DFT results

CaNi3Sb2 (space group C2/m), (100) surface, 14.2 Å film
functional: DFT (PBEsol)
computed energy gap: 0.00 eV

MgIn2As2 (space group P63/mmc), (11-20) surface, 8.1 Å film
functional: hybrid DFT (HSE06)
ionization energy: 4.46 eV

wolframite-type MgWO4 (space group P2/c), selenium replacing tungsten (Se_W), substitution level 1/8
functional: hybrid DFT (HSE06)
cell parameter a: 4.678 Å
lattice constant b: 5.655 Å
length of lattice vector c: 4.897 Å
mean dopant-site bond length (CN = 6): 1.819 Å
volumetric strain based on volume per atom: -1.229 %

Al2SSe2 (space group I41md), Cl substituting for S, 1 in 6
functional: PBEsol+SOC
remark: doubtful
total spin magnetic moment of the cell: 0.112 μB
maximum atom-resolved spin moment: 0.011 μB